{"formula": "clean GaAs(110)", "case": "reaction PH3(g) → PH2* + H* (dissociative adsorption; PH2 goes to the Ga atom and H to the As atom) at two top atoms that surface each other across a trough (bare Ga and bare As), 1.35 nm² cell", "xc": "r2SCAN+rVV10", "length of the new P-Ga bond in the product [Å]": 2.35, "length of the new H-As bond in the product [Å]": 1.51}
{"formula": "clean In0.5Ga0.5As(110)", "case": "reaction PH3(g) → PH2* + H* (dissociative adsorption; PH2 goes to the Ga atom and H to the As atom) at two bonded surface atoms (bare Ga and bare As), 1.46 nm² cell", "xc": "r2SCAN+rVV10", "remark": "one random arrangement of the alloy", "length of the new P-Ga bond in the product [Å]": 2.34, "length of the new H-As bond in the product [Å]": 1.51}